Computed values

At the r2SCAN+rVV10 level, SiH(NMe2)3 adsorbed on bare NiSi(010), in the setting Pnma, whose b is the shortest axis (coverage 0.89 per nm², intact) (remark: the thin slab distorts; the surface is metastable, as it has a lower form; at best metastable, as a reacted form is lower in r2SCAN+rVV10) shows a total Bader charge summed over the adsorbate atoms, net of nuclear charge of -0.17 e and a work function change upon adsorption of -1.46 eV.
According to r²SCAN, an O atom (bonded to 1 In and 3 Zn; 2.80 Å from the defect) at interstitial H (charge -1; as H on metal; nearest metals Zn at 1.7 Å, In at 2.3 Å, In at 2.4 Å, In at 2.5 Å and In at 3.0 Å) in In-Ga-Zn oxide (amorphous, 4:1:1 metal atomic ratio) (remark: such values missed their lab check; a learned potential made the glass; usually not the lowest form at this charge; includes a lasting rearrangement of the glass; the sign means little, as η is near 1) has an oxygen-17 quadrupolar coupling C_Q of 0.88 MHz and an electric-field-gradient (EFG) asymmetry η of 0.97.
According to CCSD(T)//ωB97X-D3(BJ), the gas-phase dissociative electron attachment e⁻ + Pd(CO)2 → Pd(CO)⁻ + CO (remark: not checked against measurements) has a reaction threshold energy from thermochemistry at 0 K of 0.86 eV.
According to r²SCAN, an O atom (bonded to 2 Ga and 1 Zn; 2.94 Å from the defect) at an O vacancy holding one H (charge +1; as H on metal; the missing O was bonded to 3 Ga; nearest metals Ga at 1.7 Å, Ga at 2.7 Å, Zn at 3.2 Å, Ga at 3.3 Å and Zn at 3.5 Å) in In-Ga-Zn oxide (amorphous, 1:2:1 metal atomic ratio) (remark: such values missed their lab check; a learned potential made the glass) has an oxygen-17 quadrupolar coupling C_Q of -5.14 MHz and an electric-field-gradient (EFG) asymmetry η of 0.74.
At the rev-vdW-DF2 level, an R-type BN bilayer whose stacking order changes from Ab Bc to Ab Ca as one layer slides over the other (at +2% biaxial strain, sites lettered from the bottom, anions in capitals) (remark: not checked against measurements; sensitive to the choice of valence shells) shows a shear DW energy (FK model) of 0.711 eV/nm, a tensile domain-wall energy per unit length in the FK model of 1.102 eV/nm and a tensile DW width (FK model) of 10.38 nm.
According to rev-vdW-DF2, cyclo[C(CH)CHCHCHCH] adsorbed on Rh(111) has a q_Bader(ads) of -0.32 e, a Δφ on adsorption at 1.01 nm² per adsorbate of -0.87 eV and a wavenumber of the stiffest harmonic adsorbate mode of 3102 cm^-1.
At the rev-vdW-DF2 level, an ordered monolayer of the sulfonic acid C12H26O3S (R-SO3H → RSO3* + ½ H2, R = dodecyl) on bare (100)-oriented TiN surface (3.74 molecules per nm², 1 per cell) (remark: not checked against measurements) shows a grafting energy per molecule from the vapour onto the ungrafted surface (favourable when negative) of -3.46 eV, a ΔE_rxn per unit area (vs uncoated surface + gas, negative if exothermic) of -12.9 eV/nm² and a substrate work function before coating of 3.20 eV.
According to r²SCAN, wurtzite GaN with Sc on 16.7% of the cation sites ((0001) film at 0% biaxial strain, one quasi-random Ga40Sc8N48 cell) (remark: not checked against measurements) has a thickness-extensional coupling factor squared, k_t² of 3.8 %.
According to rev-vdW-DF2, Mg_Sn in free-standing monolayer 1T-SnS2 (remark: one charge is never the lowest in HSE06 (negative U); its spin or shape changed in this method; such values missed their lab check) has an E(0/-) - E_VBM of 1.41 eV, an E_CBM - E(0/-) of 0.08 eV, an ε(0/-1) − E_vac of -5.54 eV, an E(-/2-) - E_VBM of 1.23 eV, an E_CBM - E(-/2-) of 0.25 eV and an ε(-1/-2) − E_vac of -5.71 eV.
At the RPBE//rev-vdW-DF2 level, the reaction Ru(cymene)(chd)* → Ru(cyclo[C(C(CH3)2)CHCHC(CH3)CHCH])(chd)* + H* on Ru(10-11) (chd: 1,3-cyclohexadiene, cymene: p-cymene) (remark: this method puts whole depositions too far uphill) shows a surface reaction energy ΔE, each adsorbate in its own cell of -1.73 eV.
At the HSE06 level, a Fe substitutional on Al in corundum (Al2O3) (in its lowest form at each charge) (remark: the supercell may bias an open shell's anisotropy; not checked against measurements) shows a lowest principal value of the force dipole tensor at defect charge q = 0 (positive when it dilates the crystal) of 6.1 eV, a second-largest principal component of the elastic dipole tensor for charge state 0 (positive if the defect expands the lattice) of 7.2 eV and a P1 in the 0 charge state (elastic dipole principal values ordered P1 ≥ P2 ≥ P3, positive for dilatation of the crystal) of 7.2 eV.
According to a collision-limit estimate on ωB97M-V//PBE0-D3(BJ), the gas-phase reaction Sn(NMe2)2 → Sn(NMe2) + NMe2 (remark: not checked against measurements) has a log10 k∞ (s⁻¹), upper bound, 200 °C of -7.8, a log10 k∞ (s⁻¹), upper bound, 300 °C of -3.1 and a log10 k∞ (s⁻¹), upper bound, 400 °C of 0.2.